Computed values

We ran PBEsol on HSE06 geometries on Ca on Y's site next to F on O's site in cubic Y2O3 (space group Ia-3) (charge -1, spin 1/2, on the Y site with 6 O at a mean 2.28 Å, about C1 symmetry, nucleus: Y with 5 O at 2.23 to 2.35 Å and 1 F at 2.34 Å, with the most spin) (remark: hardly checked against measurements for such a metal; the orbital term is left out, and may be large; the isotropic part lacks core polarization) and found that its isotropic part of the ⁸⁹Y hyperfine tensor is -36.8 MHz and its ⁸⁹Y uniaxial hyperfine constant (A∥ − a_iso)/2 is -3.00 MHz.